First-principles data

1. Ga2AsP(001) contacted by Ta: r2SCAN specific interface energy γ_i 0.29 J/m²